{"compound": "AlN (aluminum nitride)", "system": "pair made of substitutional calcium on the aluminum site and substitutional boron on the aluminum site, charge +1, spin 1, about C1 symmetry, nucleus: Ca with 5 N at 2.18 to 2.92 Å, part of the defect, 2.92 Å from the atom with the most spin", "method": "DD-PBE0 on HSE06 geometries", "remark": "the isotropic part lacks core polarization", "isotropic hyperfine coupling constant a_iso of ⁴³Ca [MHz]": -8.67, "anisotropic ⁴³Ca hyperfine constant b (A∥ = a + 2b) [MHz]": -3.36}